{"compound": "CrMoCN", "space_group": "P-3m1", "system": "neutral Mo vacancy (next to 6 C), 32-atom cell", "method": "HSE06", "near-Fermi-level density of states (DOS, window half-width ≈ 0.4 eV) [states/eV per atom]": 0.207}
{"compound": "(110) TiPtCuAl surface", "space_group": "F-43m", "system": "6.5 Å thick film", "method": "r2SCAN", "average nearest-neighbor distance ⟨dNN⟩ [Å]": 2.569, "z_max − z_min of the slab's atomic positions [Å]": 4.376, "shortest interatomic distance [Å]": 2.494}